DFT-r2SCAN run on orthorhombic CdZn2S3(100) surface (Imm2, No. 44), 3.9 Å film finished: ionization potential = 6.3 eV